aluminium tetraoxycarbide in Cmc2_1, #36 by r²SCAN => mean linear thermal expansion (100 K) -0.3 ppm/K, mean linear thermal expansion (200 K) 0.6 ppm/K, mean linear thermal expansion (300 K) 1.9 ppm/K, mean linear thermal expansion (400 K) 2.8 ppm/K, mean linear thermal expansion (500 K) 3.4 ppm/K, mean linear thermal expansion (700 K) 4.0 ppm/K
L21 Co2MnSi by r²SCAN => mean linear thermal expansion (1000 K) 9.5 ppm/K, mean linear thermal expansion (1300 K) 9.6 ppm/K
MgAl10O16 in R3m by r²SCAN => mean linear thermal expansion (1000 K) 7.7 ppm/K, mean linear thermal expansion (1300 K) 7.9 ppm/K
marcasite-type RuAs2 in Pnnm by r²SCAN => mean linear thermal expansion (1000 K) 7.2 ppm/K, mean linear thermal expansion (1300 K) 7.2 ppm/K
ordered Hf0.25Ti0.75C in Pm-3m, #221 by r²SCAN => mean linear thermal expansion (1000 K) 8.4 ppm/K, mean linear thermal expansion (1300 K) 8.5 ppm/K
Nb2AlC MAX phase by r²SCAN => mean linear thermal expansion (100 K) 2.8 ppm/K, mean linear thermal expansion (200 K) 5.3 ppm/K, mean linear thermal expansion (300 K) 6.4 ppm/K, mean linear thermal expansion (400 K) 6.9 ppm/K, mean linear thermal expansion (500 K) 7.2 ppm/K, mean linear thermal expansion (700 K) 7.5 ppm/K; vs experiment: linear thermal expansion coefficient 7.5 10⁻⁶/K (211 MAX phase, polycrystal, dilatometry)
B1 lanthanum monoantimonide by r2SCAN+rVV10 => mean linear thermal expansion (100 K) 7.7 ppm/K, mean linear thermal expansion (200 K) 9.1 ppm/K, mean linear thermal expansion (300 K) 9.4 ppm/K, mean linear thermal expansion (400 K) 9.5 ppm/K, mean linear thermal expansion (500 K) 9.5 ppm/K, mean linear thermal expansion (700 K) 9.5 ppm/K
barium nickel niobate in P-3m1, #164 by r2SCAN+U => mean linear thermal expansion (1000 K) 11.6 ppm/K, mean linear thermal expansion (1300 K) 11.6 ppm/K
Y3TaO7 in C222_1, #20 by r²SCAN => mean linear thermal expansion (200 K) 3.0 ppm/K, mean linear thermal expansion (300 K) 4.2 ppm/K, mean linear thermal expansion (400 K) 4.8 ppm/K, mean linear thermal expansion (500 K) 5.1 ppm/K, mean linear thermal expansion (700 K) 5.5 ppm/K, mean linear thermal expansion (1000 K) 5.6 ppm/K
In2SbAs in P-4m2 by r2SCAN+rVV10 => mean linear thermal expansion (1000 K) 5.6 ppm/K, mean linear thermal expansion (1300 K) 5.6 ppm/K
Ti7NbN8 in Fm-3m, #225 by r²SCAN => mean linear thermal expansion (100 K) 2.9 ppm/K, mean linear thermal expansion (200 K) 6.0 ppm/K, mean linear thermal expansion (300 K) 7.6 ppm/K, mean linear thermal expansion (400 K) 8.5 ppm/K, mean linear thermal expansion (500 K) 9.0 ppm/K, mean linear thermal expansion (700 K) 9.4 ppm/K
chalcopyrite silver aluminum diselenide by r²SCAN => mean linear thermal expansion (100 K) 3.0 ppm/K, mean linear thermal expansion (200 K) 5.7 ppm/K, mean linear thermal expansion (300 K) 6.6 ppm/K, mean linear thermal expansion (400 K) 6.9 ppm/K, mean linear thermal expansion (500 K) 7.1 ppm/K, mean linear thermal expansion (700 K) 7.3 ppm/K
orthorhombic MnAl6 by r²SCAN => mean linear thermal expansion (100 K) 7.8 ppm/K, mean linear thermal expansion (200 K) 14.0 ppm/K, mean linear thermal expansion (300 K) 16.1 ppm/K, mean linear thermal expansion (400 K) 16.9 ppm/K, mean linear thermal expansion (500 K) 17.4 ppm/K, mean linear thermal expansion (700 K) 17.8 ppm/K
Cu2MgGeSe4 in I-42m, #121 by r²SCAN => mean linear thermal expansion (100 K) 4.6 ppm/K, mean linear thermal expansion (200 K) 8.2 ppm/K, mean linear thermal expansion (300 K) 9.1 ppm/K, mean linear thermal expansion (400 K) 9.5 ppm/K, mean linear thermal expansion (500 K) 9.7 ppm/K, mean linear thermal expansion (700 K) 9.9 ppm/K
omega-zirconium by r²SCAN => mean linear thermal expansion (100 K) 5.0 ppm/K, mean linear thermal expansion (200 K) 6.4 ppm/K, mean linear thermal expansion (300 K) 6.8 ppm/K, mean linear thermal expansion (400 K) 6.9 ppm/K, mean linear thermal expansion (500 K) 7.0 ppm/K, mean linear thermal expansion (700 K) 7.1 ppm/K; vs experiment: Zr (hcp, P63/mmc): linear thermal expansion coefficient 5.78 10⁻⁶/K
strontium zincate in Pnma, #62 by r²SCAN => mean linear thermal expansion (1000 K) 13.0 ppm/K
LaRu3B2 in P6/mmm, #191 by r²SCAN => mean linear thermal expansion (100 K) 5.5 ppm/K, mean linear thermal expansion (200 K) 8.0 ppm/K, mean linear thermal expansion (300 K) 9.1 ppm/K, mean linear thermal expansion (400 K) 9.7 ppm/K, mean linear thermal expansion (500 K) 10.0 ppm/K, mean linear thermal expansion (700 K) 10.4 ppm/K
CoNbO4 in C2/m, #12 by r2SCAN+U => mean linear thermal expansion (1300 K) 5.0 ppm/K
CaNi4O8 in R-3m, #166 by r2SCAN+U => mean linear thermal expansion (1300 K) 8.2 ppm/K
chalcopyrite In0.5Ga0.5Sb by r2SCAN+rVV10 => mean linear thermal expansion (100 K) 3.5 ppm/K, mean linear thermal expansion (200 K) 5.7 ppm/K, mean linear thermal expansion (300 K) 6.2 ppm/K, mean linear thermal expansion (400 K) 6.4 ppm/K, mean linear thermal expansion (500 K) 6.5 ppm/K, mean linear thermal expansion (700 K) 6.6 ppm/K
cassiterite (tin(IV) oxide) by r²SCAN => mean linear thermal expansion (1000 K) 5.3 ppm/K, mean linear thermal expansion (1300 K) 5.4 ppm/K
NbRh3 in Pm-3m, #221 by r²SCAN => mean linear thermal expansion (1000 K) 8.6 ppm/K, mean linear thermal expansion (1300 K) 8.7 ppm/K
LaY3O6 in Ia-3, #206 by r²SCAN => mean linear thermal expansion (1000 K) 8.1 ppm/K, mean linear thermal expansion (1300 K) 8.2 ppm/K
Ta3B4 in Immm, #71 by r²SCAN => mean linear thermal expansion (1000 K) 7.1 ppm/K, mean linear thermal expansion (1300 K) 7.2 ppm/K
ordered Zr0.25Ti0.75N in Pm-3m, #221 by r²SCAN => mean linear thermal expansion (100 K) 4.0 ppm/K, mean linear thermal expansion (200 K) 7.2 ppm/K, mean linear thermal expansion (300 K) 8.8 ppm/K, mean linear thermal expansion (400 K) 9.6 ppm/K, mean linear thermal expansion (500 K) 10.0 ppm/K, mean linear thermal expansion (700 K) 10.5 ppm/K
BaZnAsF in P4/nmm, #129 by r²SCAN => mean linear thermal expansion (1000 K) 17.0 ppm/K
Fe3Co3Si2 in R3m, #160 by r²SCAN => mean linear thermal expansion (100 K) 3.4 ppm/K, mean linear thermal expansion (200 K) 7.1 ppm/K, mean linear thermal expansion (300 K) 8.4 ppm/K, mean linear thermal expansion (400 K) 9.0 ppm/K, mean linear thermal expansion (500 K) 9.3 ppm/K, mean linear thermal expansion (700 K) 9.6 ppm/K
BaAgSeF in P4/nmm, #129 by r²SCAN => mean linear thermal expansion (100 K) 17.2 ppm/K, mean linear thermal expansion (200 K) 20.0 ppm/K, mean linear thermal expansion (300 K) 21.0 ppm/K, mean linear thermal expansion (400 K) 22.0 ppm/K, mean linear thermal expansion (500 K) 22.0 ppm/K, mean linear thermal expansion (700 K) 22.0 ppm/K
Ta3W in Immm, #71 by r²SCAN => mean linear thermal expansion (1000 K) 5.9 ppm/K, mean linear thermal expansion (1300 K) 6.0 ppm/K
Zn2SeS in P3m1 by r²SCAN => mean linear thermal expansion (1000 K) 8.6 ppm/K, mean linear thermal expansion (1300 K) 8.6 ppm/K
hexagonal lanthanum(III) oxide in P-3m1, #164 by r²SCAN => mean linear thermal expansion (100 K) 8.3 ppm/K, mean linear thermal expansion (200 K) 12.0 ppm/K, mean linear thermal expansion (300 K) 13.2 ppm/K, mean linear thermal expansion (400 K) 13.7 ppm/K, mean linear thermal expansion (500 K) 14.0 ppm/K, mean linear thermal expansion (700 K) 14.2 ppm/K; vs experiment: linear thermal expansion coefficient 11.9 10⁻⁶/K (hexagonal)
ordered MgSn0.5Si0.5N2 in I-42m, #121 by r²SCAN => mean linear thermal expansion (200 K) 2.4 ppm/K, mean linear thermal expansion (300 K) 4.1 ppm/K, mean linear thermal expansion (400 K) 5.0 ppm/K, mean linear thermal expansion (500 K) 5.6 ppm/K, mean linear thermal expansion (700 K) 6.2 ppm/K, mean linear thermal expansion (1000 K) 6.5 ppm/K